According to r²SCAN+rVV10 with HSE06 band edges, a C(As) center in Ba₂GeAs₂ (space group P2₁/c) (site 4e at 0.24 0.6 0.66, in the growth that favours it most) (remark: further charges may be stable) has a ΔH_f (E_F = E_VBM + E_g/2) of 3.09 eV.
According to r²SCAN with HSE06 band edges, Se vacancy in CaGa2Se4 (space group Fddd) (site 32h at 0.0 0.25 0.66, in the growth that favours it most) (remark: further charges may be stable) has a ΔH_f (E_F = E_VBM + E_g/2) of 2.10 eV.
According to r²SCAN with HSE06 band edges, a Liᵢ center in aragonite-type strontium carbonate (in the growth that favours it most) (remark: further charges may be stable) has a ΔH_f (E_F = E_VBM + E_g/2) of 0.41 eV.
At the r²SCAN with HSE06 band edges level, Li on Cd's site in BeCdSi2P4 (space group I-4) (in the growth that favours it most) shows a ΔH_f (E_F = E_VBM + E_g/2) of 0.35 eV.
At the r²SCAN with HSE06 band edges level, N on Se's site in spinel MgSc2Se4 (space group Fd-3m) (in the growth that favours it most) shows a ΔH_f (E_F = E_VBM + E_g/2) of 1.62 eV.
According to r²SCAN with HSE06 band edges, a C(O) center in BaNb₂O₄ (space group Pbcm) (site 4d at 0.48 0.65 0.25, in the growth that favours it most) (remark: further charges may be stable) has a ΔH_f (E_F = E_VBM + E_g/2) of 2.43 eV.
According to r²SCAN+rVV10 with HSE06 band edges, a La(Ba) center in BaPdS₂ (space group Cmcm) (in the growth that favours it most) (remark: further charges may be stable) has a ΔH_f (E_F = E_VBM + E_g/2) of 0.39 eV.
According to r²SCAN with HSE06 band edges, a v(Ag) center in AgZnVO₄ (space group I4̄) (in equilibrium with the phases into which the crystal would decompose) (remark: further charges may be stable) has a ΔH_f (E_F = E_VBM + E_g/2) of 0.50 eV.